Sr2Rh4InGe3 (P-4m2, tetragonal) | r²SCAN | mean Bader basin volume (Sr): 17.6 Å³ | mean Bader basin volume (Rh): 21.6 Å³ | mean Bader basin volume (In): 18.7 Å³ | mean Bader basin volume (Ge): 18.0 Å³
Dy2Rh3Si5 (Ibam, orthorhombic) | r²SCAN | mean Bader basin volume (Dy): 15.6 Å³ | mean Bader basin volume (Rh): 19.7 Å³ | mean Bader basin volume (Si): 14.4 Å³
Sc2Rh3Ir3 (Pmmm) | r²SCAN | mean Bader basin volume (Sc): 8.9 Å³ | mean Bader basin volume (Rh): 15.9 Å³ | mean Bader basin volume (Ir): 18.0 Å³
wurtz-stannite Ag2CdSnS4 | r2SCAN+rVV10 | mean Bader basin volume (Ag): 22.4 Å³ | mean Bader basin volume (Cd): 20.3 Å³ | mean Bader basin volume (Sn): 18.6 Å³ | mean Bader basin volume (S): 27.5 Å³
Ti3Rh2IrGa3 (P-62m, hexagonal) | r²SCAN | mean Bader basin volume (Ti): 10.1 Å³ | mean Bader basin volume (Rh): 18.9 Å³ | mean Bader basin volume (Ir): 21.6 Å³ | mean Bader basin volume (Ga): 14.9 Å³
Mg6Pd2Au (P-3m1, trigonal) | r²SCAN | mean Bader basin volume (Mg): 7.0 Å³ | mean Bader basin volume (Pd): 42.7 Å³ | mean Bader basin volume (Au): 34.8 Å³
RuIrF6 (R-3, rhombohedral) | r²SCAN | mean Bader basin volume (Ru): 12.1 Å³ | mean Bader basin volume (Ir): 13.6 Å³ | mean Bader basin volume (F): 12.0 Å³
Ag2InPaI8 (P-1, triclinic) | r2SCAN+rVV10 | mean Bader basin volume (Ag): 24.6 Å³ | mean Bader basin volume (In): 29.4 Å³ | mean Bader basin volume (Pa): 21.1 Å³ | mean Bader basin volume (I): 47.4 Å³
Ba2CoRuO6 (I4/mmm) | r2SCAN+U | mean Bader basin volume (Ba): 20.6 Å³ | mean Bader basin volume (Co): 8.5 Å³ | mean Bader basin volume (Ru): 9.3 Å³ | mean Bader basin volume (O): 11.8 Å³
NaNbO2 (P6_3/mmc, hexagonal) | r²SCAN | mean Bader basin volume (Na): 7.3 Å³ | mean Bader basin volume (Nb): 11.6 Å³ | mean Bader basin volume (O): 12.3 Å³
TiMo2AlC2 (P63/mmc) | r²SCAN | mean Bader basin volume (Ti): 7.6 Å³ | mean Bader basin volume (Mo): 15.5 Å³ | mean Bader basin volume (Al): 13.1 Å³ | mean Bader basin volume (C): 10.4 Å³
Ca2SnSe4 (Pbam) | r2SCAN+rVV10 | mean Bader basin volume (Ca): 14.1 Å³ | mean Bader basin volume (Sn): 17.2 Å³ | mean Bader basin volume (Se): 33.9 Å³
CaMg3In2 (C2/m, monoclinic) | r²SCAN | mean Bader basin volume (Ca): 16.6 Å³ | mean Bader basin volume (Mg): 11.2 Å³ | mean Bader basin volume (In): 50.2 Å³
Fr2Pd3Te4 (Fmmm, orthorhombic) | r2SCAN+rVV10 | mean Bader basin volume (Fr): 42.0 Å³ | mean Bader basin volume (Pd): 22.5 Å³ | mean Bader basin volume (Te): 37.8 Å³
Ca2GaF7 (Pnma, orthorhombic) | r²SCAN | mean Bader basin volume (Ca): 11.8 Å³ | mean Bader basin volume (Ga): 6.4 Å³ | mean Bader basin volume (F): 14.7 Å³
C5H5O4Cl (P-1, triclinic) | r2SCAN+rVV10 | mean Bader basin volume (C): 7.4 Å³ | mean Bader basin volume (H): 4.4 Å³ | mean Bader basin volume (O): 16.8 Å³ | mean Bader basin volume (Cl): 29.2 Å³